Simulation summary

crystal & symmetry & system & measured & theory & remark & result \\
\hline
Ga8Au3Tb3 & No. 71 & - & - & DFT (r2SCAN) & 4f levels left out & calculated band gap 0.00 eV \\
(010)-oriented Zn2Fe surface & No. 63 & - & - & DFT (r2SCAN) & - & surface energy 1.14 J/m² \\
MgO (magnesium oxide) & No. 221 & (110)-oriented surface & MgO (Fm-3m): ionisation energy = 6.7 eV (MIES), electron affinity = 1 eV & band alignment in G0W0 (on r2SCAN's bands) & - & ionisation energy by G0W0 at the most stable face 5.85 eV; electron affinity by G0W0 0.27 eV \\
NiMgLa2O6 & No. 148 & - & - & r2SCAN+U & - & volume 11.4 Å³ per atom \\